Computed values

formula; space group; case; theory; result; experiment
MoTiSe2Te2; P-6m2; -; rev-vdW-DF2; density of states N(E) averaged over approximately EF ± 0.2 eV 0.448 states/eV per atom; -
AgAu; P-6m2; -; GGA-PBE; density of states N(E) averaged over approximately EF ± 0.2 eV 0.296 states/eV per atom; -
Fe2BiRuO6; R3; at a pressure of 3 GPa; LAK; "density of states N(E) averaged over approximately EF ± 0.2 eV 0.452 states/eV per atom; spin polarization P close to the Fermi level -99.90 %; maximum site-projected spin moment 3.983 μ_B"; -
B1 NbC; -; -; GGA-PBE; "density of states N(E) averaged over approximately EF ± 0.2 eV 0.372 states/eV per atom; average Fermi velocity 8.019 10⁵ m/s; modulus of rigidity (Hill average) 202.2 GPa; Hill-averaged Young's modulus 495.9 GPa; single-crystal elastic constant C11 664.1 GPa; single-crystal elastic constant C12 121.0 GPa"; shear modulus = 188 GPa (B1, 300 K), Young's modulus = 580 GPa, C11 = 620 GPa (rock salt, single crystal), C12 = 200 GPa (rock salt, single crystal)
AgSn; P63/mmc; -; GGA-PBEsol; "density of states N(E) averaged over approximately EF ± 0.2 eV 0.363 states/eV per atom; average Fermi velocity 11.26 10⁵ m/s; energy per atom referenced to the P3m1 structure -77.56 meV/atom"; -
BVSi2; R3m; at 8 GPa; GGA-PBEsol; "density of states N(E) averaged over approximately EF ± 0.2 eV 0.440 states/eV per atom; average Fermi velocity 4.742 10⁵ m/s"; -
CoTe; P63/mmc; at a pressure of 2 GPa; LAK; "density of states N(E) averaged over approximately EF ± 0.2 eV 0.592 states/eV per atom; average Fermi velocity 3.523 10⁵ m/s"; -
CrWTaC; P-3m1; uniaxial strain ε = +2.4% along [0001]; vdW-DF-cx; density of states N(E) averaged over approximately EF ± 0.2 eV 0.856 states/eV per atom; -
ordered Hf0.5Ti0.5Si; P21/m; sheared by +3.38% between the [010] and [100] axes; r²SCAN; density of states N(E) averaged over approximately EF ± 0.2 eV 0.256 states/eV per atom; -
Ni6PtMn; P4/mmm; -; GGA-PBEsol; "density of states N(E) averaged over approximately EF ± 0.2 eV 1.540 states/eV per atom; spin polarization P close to the Fermi level -35.14 %; maximum site-projected spin moment 3.094 μ_B"; -
AlBNP; Cm; +0.5% uniaxial strain along [001]; revPBE; "density of states N(E) averaged over approximately EF ± 0.2 eV 0.131 states/eV per atom; energy difference ΔE with respect to the unstrained lattice 0.183 meV/atom; stress along the uniaxial loading direction (positive for tension) 1.072 GPa"; -
TaWCo6; P-6m2; +1.5% biaxial strain in the (11-20) plane; GGA-PBE; density of states N(E) averaged over approximately EF ± 0.2 eV 0.981 states/eV per atom; -